First-principles data

- hydroxylated (001) surface of monoclinic HfO<sub>2</sub> with 7.6 bridging OH groups per nm², C atom (in C5HF6O2; bonded to H and 2 C) of reacted hexafluoroacetylacetone (enol) (split into C5HF6O2 (on Hf) and H (on O)), adsorbate coverage of 0.95 per nm²: PBEsol ΔSCF on r2SCAN+rVV10 geometries (remark: its lab check passed, but had no case like this; other products may be lower) core-level C 1s binding energy (from the vacuum level of the adsorbate-free surface, calibrated to one measured line) 289.82 eV
- N vacancy with added 2 H near the interface of pseudomorphic Al0.25Ga0.75N on GaN(0001), 1.0 Å into the Al0.25Ga0.75N from interface 1, the Ga face, (0001), of GaN against Al0.25Ga0.75N: TASK (remark: one site in one model; one charge is only metastable; the same calculation in HSE06 missed its lab check) transition level above valence band of GaN (+2/+1) -0.98 eV, transition level above valence band of GaN (+1/0) 3.12 eV